Calculated properties

Calculations on orthorhombic Ce$_{2}$Ru$_{3}$Ge$_{5}$ (Ibam, orthorhombic) with r2SCAN meta-GGA yield a Ce 5d partial density of states at the Fermi level per eV per Ce atom of 0.23, a Ce 4f partial density of states at the Fermi level per eV per Ce atom of 1.62, a Ru 4d partial density of states at the Fermi level per eV per Ru atom of 0.43, a Ge 4s partial density of states at the Fermi level per eV per Ge atom of 0.013 and a Ge 4p partial density of states at the Fermi level per eV per Ge atom of 0.17. Calculations on tetragonal Rh$_{2}$MnGe (P4/mmm, tetragonal) with r2SCAN meta-GGA yield a Rh 4d partial density of states at the Fermi level per eV per Rh atom of 0.39, a Mn 3d partial density of states at the Fermi level per eV per Mn atom of 0.19, a Ge 4s partial density of states at the Fermi level per eV per Ge atom of 0.11 and a Ge 4p partial density of states at the Fermi level per eV per Ge atom of 0.14. Calculations on CPRu2Tb (Cmcm) with r2SCAN meta-GGA yield a Tb 5d partial density of states at the Fermi level per eV per Tb atom of 0.25, a Ru 4d partial density of states at the Fermi level per eV per Ru atom of 0.47, a C 2p partial density of states at the Fermi level per eV per C atom of 0.11 and a P 3p partial density of states at the Fermi level per eV per P atom of 0.089. With r2SCAN meta-GGA, we obtain for rhombohedral Zr$_{2}$CuAl$_{3}$ (R$\bar{3}$m, rhombohedral) a Zr 4d partial density of states at the Fermi level per eV per Zr atom of 1.05, a Cu 3d partial density of states at the Fermi level per eV per Cu atom of 0.12 and an Al 3p partial density of states at the Fermi level per eV per Al atom of 0.19. With r2SCAN meta-GGA, we obtain for tetragonal MgAgAu$_{2}$ (I$\bar{4}$m2, tetragonal) an Ag 4d partial density of states at the Fermi level per eV per Ag atom of 0.046 and an Au 5d partial density of states at the Fermi level per eV per Au atom of 0.058. Calculations on tetragonal La$_{2}$Pd$_{4}$GeSb$_{3}$ (P$\bar{4}$m2, tetragonal) with r2SCAN meta-GGA yield a La 5d partial density of states at the Fermi level per eV per La atom of 0.49, a La 4f partial density of states at the Fermi level per eV per La atom of 0.10, a Pd 4d partial density of states at the Fermi level per eV per Pd atom of 0.25, a Ge 4s partial density of states at the Fermi level per eV per Ge atom of 0.071, a Ge 4p partial density of states at the Fermi level per eV per Ge atom of 0.37 and a Sb 5s partial density of states at the Fermi level per eV per Sb atom of 0.043. With r2SCAN meta-GGA, we obtain for tetragonal Ti$_{4}$Fe$_{5}$Zn (P4/mmm, tetragonal) a Ti 3d partial density of states at the Fermi level per eV per Ti atom of 0.36, a Fe 3d partial density of states at the Fermi level per eV per Fe atom of 0.50 and a Zn 3d partial density of states at the Fermi level per eV per Zn atom of 0.012. With r2SCAN meta-GGA, we obtain for monoclinic CaNi$_{2}$Sn$_{3}$ (C2/m, monoclinic) a Ca 3d partial density of states at the Fermi level per eV per Ca atom of 0.29, a Ni 3d partial density of states at the Fermi level per eV per Ni atom of 0.43, a Sn 5s partial density of states at the Fermi level per eV per Sn atom of 0.065 and a Sn 5p partial density of states at the Fermi level per eV per Sn atom of 0.30. Calculations on PdPt5Zn2 (Pbam) with r2SCAN meta-GGA yield a Pd 4d partial density of states at the Fermi level per eV per Pd atom of 0.91, a Pt 5d partial density of states at the Fermi level per eV per Pt atom of 1.01 and a Zn 3d partial density of states at the Fermi level per eV per Zn atom of 0.023. With r2SCAN meta-GGA, we obtain for Ni5AlSb (P4/mmm) a Ni 3d partial density of states at the Fermi level per eV per Ni atom of 0.36, an Al 3p partial density of states at the Fermi level per eV per Al atom of 0.15, a Sb 5s partial density of states at the Fermi level per eV per Sb atom of 0.013 and a Sb 5p partial density of states at the Fermi level per eV per Sb atom of 0.20. With r2SCAN meta-GGA, we obtain for Y12Co6Si (Im-3) an Y 4d partial density of states at the Fermi level per eV per Y atom of 0.49, a Co 3d partial density of states at the Fermi level per eV per Co atom of 0.42 and a Si 3p partial density of states at the Fermi level per eV per Si atom of 0.10. Calculations on rhombohedral NaAm$_{3}$I$_{8}$ (R$\bar{3}$m, rhombohedral) with r²SCAN+rVV10 yield an Am 6d partial density of states at the Fermi level per eV per Am atom of 0.052, an Am 5f partial density of states at the Fermi level per eV per Am atom of 2.74 and an I 5p partial density of states at the Fermi level per eV per I atom of 0.12. With r2SCAN meta-GGA, we obtain for monoclinic ordered Au$_{2}$In$_{0.5}$Ga$_{0.5}$Bi (P2/m, monoclinic) a Bi 6p partial density of states at the Fermi level per eV per Bi atom of 0.67. Calculations on AgMn4O8 (I4/m) with r²SCAN+U yield an Ag 4d partial density of states at the Fermi level per eV per Ag atom of 0.061, a Mn 3d partial density of states at the Fermi level per eV per Mn atom of 0.58 and an O 2p partial density of states at the Fermi level per eV per O atom of 0.20. With r2SCAN meta-GGA, we obtain for rhombohedral Sc$_{2}$Zn$_{16}$Ge (R3m, rhombohedral) a Sc 3d partial density of states at the Fermi level per eV per Sc atom of 0.83, a Zn 3d partial density of states at the Fermi level per eV per Zn atom of 0.007, a Ge 4s partial density of states at the Fermi level per eV per Ge atom of 0.059 and a Ge 4p partial density of states at the Fermi level per eV per Ge atom of 0.19. Calculations on YbPd2SiP (I4mm) with r2SCAN meta-GGA yield an Yb 5d partial density of states at the Fermi level per eV per Yb atom of 0.36, an Yb 4f partial density of states at the Fermi level per eV per Yb atom of 1.29, a Pd 4d partial density of states at the Fermi level per eV per Pd atom of 0.33, a Si 3p partial density of states at the Fermi level per eV per Si atom of 0.36 and a P 3p partial density of states at the Fermi level per eV per P atom of 0.25.